formula & symmetry & functional & calculated E$_{g}$ [eV] \\
\hline
Ca$_{4}$TeSeF$_{4}$ & Cmmm, #65 & DFT-HSE06 & 2.94 \\